Simulation summary

monoclinic HfV₂Se₆ (No. 12), on the lattice of HfPt2Se6 by r²SCAN+rVV10 → computed VBM–CBM gap 0.0 eV